the Mn-Fe-Pt-Pd compound MnFe₈Pt₂Pd (Amm2, orthorhombic) (applied [001]–[010] shear of +2.25%) was studied in HSE06 (remark: not the ground state), where its spin polarisation in the vicinity of the Fermi level equals -49.77 % and its maximum site-projected spin moment equals 4.089 μ_B.
ReSrTeO₆ (P312, trigonal) was studied in SevenNet-0 (machine-learned potential), where its lowest zone-center optical phonon frequency (negative if imaginary) equals -179.6 cm^-1.